- trigonal W₂C (tungsten semicarbide) (P3̄1m, #162), O interstitial, most stable site, O next to 4 W and 3 C: DFT-r2SCAN shortest oxygen-tungsten distance 2.00 Å, shortest oxygen-carbon distance 2.38 Å, distance between the O atom and the closest W site of the perfect lattice 1.54 Å